{"formula": "amorphous InGaZnO4 with 6.9 OH groups per square nanometer", "case": "reaction O-GaEt2* + H2O → O-GaEt(OH)* + C2H6 (co-reactant's ligand exchange; following O-H* + GaEt3 → O-GaEt2* + C2H6; the grafted Ga is bonded to two O of the surface), surface supercell of 1.16 nm²", "xc": "rev-vdW-DF2//r2SCAN+rVV10", "remark": "not checked against measurements; one patch of a glass that a learned potential made; other bonds change too", "E_ads before reaction (negative = bound) [eV]": -0.73}
{"formula": "a-InGaO (In:Ga = 1:5)", "case": "O atom (bonded to 2 Ga at 1.79 to 1.81 Å), pristine structure from quench run 1", "xc": "r2SCAN with semicore states", "remark": "such values missed their lab check; a learned potential made the glass", "oxygen-17 quadrupolar coupling C_Q [MHz]": 5.27}
{"formula": "*CHNH → *CNH + *H on Al3Ti(110) (Al-terminated)", "xc": "rev-vdW-DF2", "remark": "not checked against measurements", "energy of reaction with all species adsorbed separately [eV]": 0.56}
{"formula": "the reaction cyclo[CCCH2CH2CCHCHCH2]* → cyclo[CCCH2CHCCHCHCH2]* + H* on Rh(211)", "xc": "rev-vdW-DF2", "remark": "not checked against measurements", "energy of reaction with all species adsorbed separately [eV]": -0.13}
{"formula": "vacuum-separated HfO2 (100) slab containing 6 cation planes and constructed from the non-centrosymmetric orthorhombic structure (space group Pca2_1)", "case": "c-axis polarization, 1 NH3 added to each side of the slab, in-plane cell area 25 Å²", "xc": "r2SCAN+rVV10", "remark": "not checked against measurements; sensitive to the arrangement of H", "average bond length d_avg in cation layer 1 counted from the side where the vacuum level is higher [Å]": 2.117, "average bond length d_avg in cation layer 2 counted from the side where the vacuum level is higher [Å]": 2.124, "average bond length d_avg in cation layer 3 counted from the side where the vacuum level is higher [Å]": 2.127, "average bond length d_avg in cation layer 4 counted from the side where the vacuum level is higher [Å]": 2.125, "average bond length d_avg in cation layer 5 counted from the side where the vacuum level is higher [Å]": 2.115, "average bond length d_avg in cation layer 6 counted from the side where the vacuum level is higher [Å]": 2.071}
{"formula": "aqueous-phase deprotonation [Mn(H2O)6]³⁺ → [Mn(OH)(H2O)5]²⁺ + H⁺", "xc": "PBE0-D3(BJ)/SMD//B3LYP-D4 with 12 explicit outer waters", "remark": "the same calculation in ωB97M-V/SMD missed its lab check; the method's mean absolute error on like measurements is 2.2 log units; a structure keeps a stray imaginary mode", "pKa (25 °C)": -2.9}
{"formula": "oxygen vacancy near the interface between amorphous Al2O3 and ZnO(11-20)", "case": "0.5 Å into the ZnO from interface 1, total charge +1, reaction: H in the O vacancy → the vacancy + H on a nearby anion", "xc": "HISS + transition-state theory with a kT/h prefactor", "remark": "one path at one site in one model; not checked against measurements", "log10 of the zero-point-energy-corrected forward reaction frequency in Hz (s⁻¹) at 125 °C": -12.2, "log10 of the zero-point-energy-corrected forward reaction frequency in Hz (s⁻¹) at 400 °C": -1.7, "log10 of the backward rate constant in s⁻¹, including ZPE correction, at 125 °C": 4.9, "log10 of the backward rate constant in s⁻¹, including ZPE correction, at 400 °C": 8.4}
{"formula": "calcium-doped Hf0.5Zr0.5O2 in the polar Pca2_1 phase, Ca on 3.12% of cation sites with compensating V_O on 1.56% of O sites", "case": "(001) film, biaxial strain ε = +3%, one quasi-random cation arrangement in a Zr16Hf15CaO63 cell", "xc": "r2SCAN+rVV10", "calculated density [g/cc]": 7.655, "effective polar optical phonon frequency [1/cm]": 269}
{"formula": "reaction Co(iPr-amd)2* → Co(CH3CH(CH2)NC(CH3)NCH(CH3)CH3)(iPr-amd)* + H* on Co(0001)", "case": "iPr-amd: N,N'-diisopropylacetamidinate", "xc": "RPBE//rev-vdW-DF2", "remark": "may be bound too weakly, as this method favours another spin", "ETS − E(gas-phase reactant) [eV]": 2.82}
{"formula": "Si2ON2", "sg": "Cmc21", "case": "interstitial Zn", "xc": "r2SCAN with HSE06 band edges", "remark": "a lower state may be missing; such peaks were too low in GaN", "luminescence band maximum for radiative capture of a hole by the defect with charge 0 [eV]": 2.44}
{"formula": "β-Si3N4(0001) with 6.0 OH and 6.0 NH per nm²", "case": "ordered monolayer of the silanetriol C12H28O3Si (O-H* + R-Si(OH)3 → O-Si(OH)2R* + H2O, R = dodecyl), 4 molecules per nm², 2 per cell", "xc": "optB88-vdW on rev-vdW-DF2 geometries", "remark": "not checked against measurements; the silanes aren't cross-linked", "reaction energy per molecule relative to the uncoated surface and gas-phase molecules (negative = favorable) [eV]": -1.57}
{"formula": "silicon-I", "case": "point defect Nb_i, charge +1, spin 1, about C3v symmetry, nucleus: Si with 4 Si at 2.35 to 2.36 Å, 4.52 Å from the atom with the most spin, mean of 3 alike", "xc": "DFT-HSE06", "remark": "sensitive to the k-mesh; the isotropic part lacks core polarization", "isotropic ²⁹Si hyperfine parameter A_iso [MHz]": 4.66, "anisotropic part b of the silicon-29 hyperfine interaction (where A∥ = a + 2b) [MHz]": 0.28}
{"formula": "clean TiN(100) surface", "case": "reaction [C5H9O2]* + Ru(tmm)(CO)3 → [C5H9O2]Ru(tmm)(CO)2* + CO (Ru(tmm)(CO)3 = tricarbonyl(trimethylenemethane)ruthenium) at a full inhibitor layer of pivalic acid (bound by tBuCOOH → C5H9O2* + ½ H2; 3.9 per nm²), less one molecule per cell,, supercell area of 1.78 nm²", "xc": "rev-vdW-DF2//r2SCAN+rVV10", "remark": "not checked against measurements; from a constrained structure, not a true saddle", "ΔETS (vs. separated reactants) [eV]": 5.59, "barrier height measured from the adsorbed state [eV]": 5.92}
{"formula": "gas-phase reaction Ir(C5Me5)(chd) → Ir(chd) + C5Me5", "case": "chd: 1,3-cyclohexadiene", "xc": "a collision-limit estimate on PBE0-D3(BJ)", "remark": "not checked against measurements", "log10 of the upper limit to the high-pressure-limit rate constant (s⁻¹) at 200 °C": -34.6, "log10 of the upper limit to the high-pressure-limit rate constant (s⁻¹) at 300 °C": -24.7, "log10 of the upper limit to the high-pressure-limit rate constant (s⁻¹) at 400 °C": -17.8}
{"formula": "a-InZnO (In:Zn = 1:1)", "case": "In atom (with a share of the trapped electrons; neighbours O at 2.08, 2.14 and 2.23 Å; nearest metal In at 2.83 Å; 1.76 Å from the defect) at an O vacancy (charge 0; the missing O was bonded to 3 In; nearest metals In at 1.8 Å, In at 1.9 Å, In at 2.7 Å, Zn at 3.0 Å and Zn at 3.3 Å)", "xc": "DFT-r2SCAN", "remark": "not checked against measurements; a learned potential made the glass; with the core hole its sign may differ", "initial-state In 1s core-level binding energy shift relative to the In average in the defect-free film [eV]": 0.56, "initial-state In 1s core-level binding energy shift relative to the same atom in the defect-free structure [eV]": 0.33}
{"formula": "single gas-phase pair of neutral Na and Pt atoms", "case": "pair potential normalized to the Coulomb repulsion of the bare nuclei, lowest electronic state obtained", "xc": "scalar-relativistic r2SCAN", "remark": "not checked against measurements", "screening function at an interatomic distance of 0.25 Å": 0.165, "screening function at an interatomic distance of 0.3 Å": 0.127, "screening function at an interatomic distance of 0.35 Å": 0.0992, "screening function at an interatomic distance of 0.4 Å": 0.0792, "screening function at an interatomic distance of 0.45 Å": 0.0638, "screening function at an interatomic distance of 0.5 Å": 0.0515}
{"formula": "CoSi2 (cobalt disilicide)", "sg": "Fm-3m, #225", "case": "point defect Pt_Co", "xc": "RPBE + defect scattering theory", "remark": "not checked against measurements", "specific residual resistivity (dilute limit) [μΩ cm per at.%]": 2.43}
{"formula": "V_N near the Si3N4/Al0.25Ga0.75N interface on the polar faces of Al0.25Ga0.75N", "case": "3.9 Å into the Al0.25Ga0.75N from interface 1, the metal face, (0001), of Al0.25Ga0.75N against Si3N4, total charge +2, reaction: H in the N vacancy → the vacancy + H on a nearby anion", "xc": "r2SCAN + harmonic transition-state theory", "remark": "one path at one site in one model; the products have a lower arrangement; only H's modes are counted; no tunnelling; not checked against measurements", "reverse H/D kinetic isotope effect at 125 °C": 4.4, "reverse H/D kinetic isotope effect at 400 °C": 2.5}
{"formula": "4H-SiC", "sg": "P63mc", "case": "interstitial C, 4H polytype, charge +2, Cs symmetry, local vibrational mode: the 2nd highest of 2, an asymmetric Si-C-Si stretch, in a phonon gap", "xc": "HSE06 at r2SCAN's lattice", "remark": "its lab check passed, but had no case like this", "mode frequency (harmonic) [1/cm]": 687}
{"formula": "ferroelectric lithium niobate", "sg": "R3c, #161", "case": "point defect Y_Nb", "xc": "DFT-r2SCAN", "unpaired-spin count for q = +4": 0.0, "unpaired-spin count for q = +2": 0.0, "unpaired-spin count for q = -1": 1, "unpaired-spin count for q = -2": 0.0}
{"formula": "clean Ru(0001) surface", "case": "tetrakis(dimethylamido)hafnium adsorbed on a full inhibitor layer of butylamine (bound by BuNH2 → C4H10N* + ½ H2; 2.5 per nm²), supercell area of 1.57 nm²", "xc": "transition-state theory on rev-vdW-DF2//r2SCAN+rVV10", "remark": "not checked against measurements; with estimated vibrations", "activation energy of non-dissociative desorption at 250 °C (Arrhenius) [eV]": 0.72, "log10 k_des (k_des in s⁻¹) for desorption of the intact molecule at 150 °C": 10.5, "log10 k_des (k_des in s⁻¹) for desorption of the intact molecule at 250 °C": 12.2}
{"formula": "reactant complex of the gas-phase reaction MoH2Cp2 + SiH3OH → MoH(OSiH3)Cp2 + H2", "case": "singlet; second reactant: a molecular model of a lone silanol, in its smallest model; surface modeled: silica", "xc": "PBE0-D3(BJ)//ωB97X-D3(BJ)", "remark": "not checked against measurements", "enthalpy at 298 K with respect to the infinitely separated reactants [kJ mol⁻¹]": -37.2}
{"formula": "single gas-phase pair of neutral F and Mo atoms", "case": "ΔE = E_pair − ΣE_atom, lowest electronic state identified", "xc": "scalar-relativistic Hartree-Fock", "remark": "not checked against measurements", "interaction energy at a separation of 0.2 Å [eV]": 7230.4, "interaction energy at a separation of 0.25 Å [eV]": 4520.3, "interaction energy at a separation of 0.3 Å [eV]": 2947.7, "interaction energy at a separation of 0.35 Å [eV]": 2004.3, "interaction energy at a separation of 0.4 Å [eV]": 1417.7, "interaction energy at a separation of 0.45 Å [eV]": 1036.1}
{"formula": "α-gallium nitride", "case": "nearest-neighbor Va_N–Fe_Ga pair, charge +1, spin 5/2, about Cs symmetry, nucleus: Ga with 4 N at 1.94 to 1.96 Å, 3.19 Å from the atom with the most spin, mean of 2 alike", "xc": "DD-PBE0 on HSE06 geometries", "remark": "the isotropic part lacks core polarization", "gallium-69 contact hyperfine constant [MHz]": 8.33, "b(⁶⁹Ga) (axial hf term, A∥ = a + 2b) [MHz]": 1.29}